Computed values

## gaseous IrCp(NCMe)⁻, doublet, anion of: (acetonitrile)(cyclopentadienyl)iridium
ωB97X-D3(BJ) results
d(Ir–N): 2.065 Å
Cp–Ir–N bond angle: 158 °

## reactant complex of the gas-phase protolysis Ir(Me-amd)(CO)2 + HCl → IrCl(CO)2 + HMe-amd, singlet; HMe-amd: N,N'-dimethylacetamidine, Me-amd: N,N'-dimethylacetamidinate
ωB97X-D3(BJ) results
scissile Ir–N bond distance: 2.08 Å
Mayer bond order for the iridium–nitrogen bond that undergoes cleavage in the reaction: 1.08
scissile H–Cl bond distance: 1.33 Å
Mayer bond order for the hydrogen–chlorine bond that undergoes cleavage in the reaction: 0.79
distance between the Ir and Cl atoms that become bonded in the reaction: 3.45 Å
Mayer bond index of the Ir-Cl bond that the reaction creates: 0.09